Computed values

Q: What does rev-vdW-DF2 give for scission of surface-bound CCCHCHCC into surface-bound CHCHCC and C2 on the Si/Ti termination of Ti5Si3(0001) (remark: this method missed its lab check; the program warned about an electronic state)?
A: The E_TS − E_IS, with the adsorbed reactant as initial state is 1.09 eV.

Q: What does optB88-vdW//rev-vdW-DF2 give for breakdown of NH2NH already adsorbed on rhodium (100) into NH2* and NH* (remark: the same calculation in rev-vdW-DF2 missed its lab check)?
A: The E_TS − E_IS, with the adsorbed reactant as initial state is 0.50 eV.